DFT results

ScHf2Nb (space group Pmm2), +0.75% biaxial strain in the (001) plane by GGA-PBE => density of states within about 0.2 eV of the Fermi energy 0.943 states/eV per atom, ⟨vF⟩ 2.872 10⁵ m/s, total energy per atom referenced to zero strain 1.113 meV atom⁻¹, half-trace of the in-plane stress tensor (compression negative) 1.302 GPa
FePSe3 (space group R-3), -1.5% (0001) biaxial strain by PBE+D3(BJ) (remark: doubtful) => density of states within about 0.2 eV of the Fermi energy 0.439 states/eV per atom, total energy per atom referenced to zero strain 3.400 meV atom⁻¹, half-trace of the in-plane stress tensor (compression negative) -2.306 GPa
Sc2CoSiP4 (space group P-6m2) by TPSS => density of states within about 0.2 eV of the Fermi energy 0.786 states/eV per atom
RbCuAlN2 (space group P-4m2), +1.5% (001) biaxial strain by r²SCAN => density of states within about 0.2 eV of the Fermi energy 0.607 states/eV per atom
ordered Hf0.5Zr0.5 (space group P-6m2) by r²SCAN => density of states within about 0.2 eV of the Fermi energy 0.751 states/eV per atom, ⟨vF⟩ 3.737 10⁵ m/s
D022 VPt3 (space group I4/mmm), -1% uniaxial strain along [110] by GGA-PBEsol => density of states within about 0.2 eV of the Fermi energy 0.911 states/eV per atom, ⟨vF⟩ 3.162 10⁵ m/s, spin polarization near EF 27.15 %, highest spin moment of any atom 0.528 μB, total energy per atom referenced to zero strain 1.717 meV atom⁻¹, uniaxial tensile stress (negative in compression) -3.949 GPa; vs measured: unstrained VPt3 (phase not stated): ordered moment = 1 μB (for V, 1.7 K, atomically ordered)
L12 MnPt3 by vdW-DF-cx => density of states within about 0.2 eV of the Fermi energy 0.815 states/eV per atom, ⟨vF⟩ 3.914 10⁵ m/s, spin polarization near EF 21.57 %, highest spin moment of any atom 3.737 μB; vs measured: ordered moment = 3.6 μB (Cu3Au type, for Mn, 77 K, atomically ordered)
beta-tin Si (space group I41/amd) by GGA-PBEsol => density of states within about 0.2 eV of the Fermi energy 0.358 states/eV per atom, ⟨vF⟩ 12.49 10⁵ m/s